Simulation summary

With HSE06, we obtain for tetragonal In4Al3N7 [I-4m2] a formation energy per atom of -0.52 eV atom⁻¹.
With HSE06, we obtain for AgInTe2 [Pna21] a formation energy per atom of -0.41 eV atom⁻¹. As measured, AgInTe2 (I-42d) has a formation enthalpy of -123 kJ/mol, or -0.3187 eV/atom.